DD-r2SCAN gives cobalt incorporated on the silicon sublattice (Co_Si) in 4H-SiC [P6_3mc, #186] (at the h site of Si, total magnetic moment 0 μ_B for q = +1 and 1 μ_B for q = 0) (remark: a lower electronic state was found; such barriers missed their lab check, and real ones can be far lower) an E_b,p (classical, CC diagram, q = 0 before capture) of 0.14 eV and a non-radiative hole-capture barrier by Marcus theory, starting from charge state 0 of 0.15 eV. HSE06 gives the fluorine–hydrogen complex (F_i–H_i) in baddeleyite-type HfO2 (total magnetic moment 0 μB for q = 0 and 1 μB for q = -1) (remark: one charge is never the lowest (negative U); from an extrapolated curve; such barriers missed their lab check, and real ones can be far lower) a classical electron capture barrier at charge 0 from the configuration coordinate diagram of 0.16 eV and a Marcus barrier for electron capture in charge state 0 of 0.17 eV. HSE06 gives gold incorporated on the silicon sublattice (Au_Si) in low quartz (SiO2) (total magnetic moment 2 μB for q = +1 and 1 μB for q = 0) (remark: such barriers missed their lab check, and real ones can be far lower) an E_b,p (classical, CC diagram, q = 0 before capture) of 0.00 eV and a non-radiative hole-capture barrier by Marcus theory, starting from charge state 0 of 0.00 eV. HISS gives the vacancy–hydrogen complex (V_Ga–H_i) in wurtzite GaN (total magnetic moment 1 μB for q = -1 and 0 μB for q = -2) (remark: from an extrapolated curve; such barriers missed their lab check, and real ones can be far lower) an E_b,p (classical, CC diagram, q = -2 before capture) of 0.87 eV.